Computed values

B27 titanium monosilicide, H_i^×, 32-atom cell
functional: DFT-LDA
electronic density of states near the Fermi level (within about 0.4 eV): 0.412 states/eV per atom

TiMoAl6 intermetallic (space group P4/mmm, #123), under -1.2% of biaxial strain in the (001) plane
functional: DFT (PBEsol)
electronic density of states near the Fermi level (within about 0.4 eV): 0.344 states/eV per atom

Li3Ag intermetallic (space group Fm-3m, #225), V_Li^× (next to 8 Li), 32-atom cell
functional: vdW-DF-cx
electronic density of states near the Fermi level (within about 0.4 eV): 0.365 states/eV per atom

Hf4C3N (space group Pm-3m, #221), V_N^×, 32-atom cell
functional: r2SCAN meta-GGA
electronic density of states near the Fermi level (within about 0.4 eV): 0.194 states/eV per atom

SnZnSeTe (space group R3m, #160)
functional: DFT (PBEsol)
electronic density of states near the Fermi level (within about 0.4 eV): 0.229 states/eV per atom

W2Mo2GeSi7 (space group Pm, #6), V_Si^× (site 7 of 7), 24-atom cell
functional: DFT (PBE)
electronic density of states near the Fermi level (within about 0.4 eV): 0.366 states/eV per atom

Si7CGe6 (space group Cm, #8)
functional: GFN1-xTB (tight binding)
electronic density of states near the Fermi level (within about 0.4 eV): 0.075 states/eV per atom

Pt2SSe3 (space group P2/m, #10)
functional: DFT-LDA
electronic density of states near the Fermi level (within about 0.4 eV): 0.189 states/eV per atom

magnesium nickel hydride MgNiH2 (space group P4/mmm, #123), V_Ni^×, under +1% of biaxial strain in the (001) plane (on the ordered crystal's own axes), 32-atom cell
functional: vdW-DF-cx
electronic density of states near the Fermi level (within about 0.4 eV): 0.159 states/eV per atom

Si4C (space group Cm), neutral Si vacancy (site 8 of 8), 30-atom cell
functional: r2SCAN meta-GGA
electronic density of states near the Fermi level (within about 0.4 eV): 0.195 states/eV per atom

Sn3Ge2C3 (space group Cmm2, #35)
functional: DFT-LDA
electronic density of states near the Fermi level (within about 0.4 eV): 0.319 states/eV per atom

tantalum niobium nitride TaNbN2 (space group P-6m2, #187), Hf_Ta, 1 in 9
functional: DFT (PBEsol)
electronic density of states near the Fermi level (within about 0.4 eV): 0.225 states/eV per atom

TiNbC2 (space group P2/m)
functional: DFT (PBEsol)
electronic density of states near the Fermi level (within about 0.4 eV): 0.301 states/eV per atom

Fe6Co5Ni intermetallic (space group Pmmm, #47)
functional: vdW-DF
electronic density of states near the Fermi level (within about 0.4 eV): 0.857 states/eV per atom
spin polarization near the Fermi level: -64.93 %
highest spin moment of any atom: 2.741 μB

W2MoCrN4 (space group P-3m1)
functional: r2SCAN meta-GGA
remark: doubtful
electronic density of states near the Fermi level (within about 0.4 eV): 0.460 states/eV per atom

TiC (space group P63/mmc), neutral Ti vacancy, 32-atom cell
functional: DFT (PBE)
electronic density of states near the Fermi level (within about 0.4 eV): 0.255 states/eV per atom

Hf3ZrNb4N8 (space group P-6m2), B substituting for N (next to 3 Hf and 3 Nb), 1 in 16
functional: r2SCAN+D3(BJ)
electronic density of states near the Fermi level (within about 0.4 eV): 0.357 states/eV per atom

lutetium cobalt ruthenium boride Lu2Co3Ru3B4 (space group Cmmm, #65)
functional: DFT (PBEsol)
electronic density of states near the Fermi level (within about 0.4 eV): 0.544 states/eV per atom

hP12-tungsten diboride, Al_B (site 3 of 3), 3.12% Al
functional: r2SCAN meta-GGA
electronic density of states near the Fermi level (within about 0.4 eV): 0.269 states/eV per atom

rock-salt zirconium(IV) carbide
functional: RPBE
electronic density of states near the Fermi level (within about 0.4 eV): 0.154 states/eV per atom

yttrium indium nitride YIn3N4 (space group Pm-3m, #221), Ge_N (next to 6 In), 1 in 16
functional: DFT (PBEsol)
electronic density of states near the Fermi level (within about 0.4 eV): 0.238 states/eV per atom

rock-salt indium mononitride, V_In^×, 32-atom cell
functional: PW91
remark: doubtful
electronic density of states near the Fermi level (within about 0.4 eV): 0.380 states/eV per atom

Nb5VN6 (space group P-6)
functional: r2SCAN meta-GGA
electronic density of states near the Fermi level (within about 0.4 eV): 0.212 states/eV per atom

titanium vanadium silicide Ti5V3Si8 (space group Cmmm, #65), Vac_Ti^× (site 1 of 3), 32-atom cell
functional: r2SCAN meta-GGA
electronic density of states near the Fermi level (within about 0.4 eV): 0.632 states/eV per atom

AlV2Re intermetallic (space group Fm-3m, #225)
functional: DFT-LDA
electronic density of states near the Fermi level (within about 0.4 eV): 1.125 states/eV per atom
mixing energy relative to AlRe3 and AlV3 in the Fm-3m structure: -154.0 meV/atom

lanthanum ruthenium arsenide LaRu2As2 (space group I4/mmm, #139), La_Ru^×, 25-atom cell
functional: DFT (PBEsol)
electronic density of states near the Fermi level (within about 0.4 eV): 0.520 states/eV per atom

TaWS2Se2 (space group P3m1), As substituting for Se (next to 3 Ta), 12.5% As
functional: rev-vdW-DF2
electronic density of states near the Fermi level (within about 0.4 eV): 0.388 states/eV per atom

Ru2RhCoAl4 intermetallic (space group P4/mmm, #123)
functional: DFT (PBE)
electronic density of states near the Fermi level (within about 0.4 eV): 0.471 states/eV per atom
VRH shear modulus G: 114.9 GPa
Hill-averaged Young's modulus: 288.3 GPa
stiffness matrix element C11: 339.2 GPa
stiffness matrix element C12: 126.5 GPa
stiffness matrix element C13: 125.1 GPa

IrPtGeSi (space group Pmc21)
functional: DFT (PBE)
electronic density of states near the Fermi level (within about 0.4 eV): 0.180 states/eV per atom

Si5C3Ge2 (space group Cm, #8)
functional: optB86b-vdW
electronic density of states near the Fermi level (within about 0.4 eV): 0.117 states/eV per atom

Sn3C2Ge (space group P3m1, #156), B_C (site 1 of 4), 25% B
functional: rev-vdW-DF2
electronic density of states near the Fermi level (within about 0.4 eV): 0.179 states/eV per atom

TaSiC2 (space group P3m1)
functional: r2SCAN meta-GGA
electronic density of states near the Fermi level (within about 0.4 eV): 0.266 states/eV per atom